DFT results

rhombohedral Co6AgAl [R-3m]
functional: r2SCAN
net magnetization: 1.40 μB per atom

tetragonal SrNd2Cu2O6 [I4/mmm]
functional: r2SCAN
remark: 4f moments left out
net magnetization: 0.00 μB per atom

monoclinic Cu2ScAlO4 [P2_1/m]
functional: r2SCAN
net magnetization: 0.00 μB per atom

rhombohedral HfTaW2 [R3m]
functional: r2SCAN
net magnetization: 0.00 μB per atom

orthorhombic Mo4Ir5Ge [Pmc2_1]
functional: r2SCAN
net magnetization: 0.00 μB per atom

Sr5Sn2Ge [I4/mcm]
functional: r2SCAN
net magnetization: 0.11 μB per atom

Ag2OF [P-6m2]
functional: r2SCAN
net magnetization: 0.00 μB per atom

Hg3SeS2 [Cc]
functional: HSEsol
net magnetization: 0.00 μB per atom

rhombohedral SrSn2As2 [R-3m]
functional: r2SCAN+rVV10
net magnetization: 0.00 μB per atom

tetragonal V4Si [I4/m]
functional: r2SCAN
net magnetization: 0.00 μB per atom

Na5LaO4 [Pmmn]
functional: r2SCAN0
net magnetization: 0.00 μB per atom

rhombohedral BaAs2O6 [R3]
functional: r2SCAN
net magnetization: 0.00 μB per atom

rhombohedral Fe20TiO32 [R32]
functional: r2SCAN+U
net magnetization: 0.38 μB per atom

monoclinic AgCoF5 [C2/c]
functional: r2SCAN+U
net magnetization: 0.00 μB per atom

PdVSe4 [P-3m1]
functional: PBEsol
remark: the magnetic order is undecided
net magnetization: 0.20 μB per atom

orthorhombic LaAuRuO4 [Pbam]
functional: r2SCAN
net magnetization: 0.00 μB per atom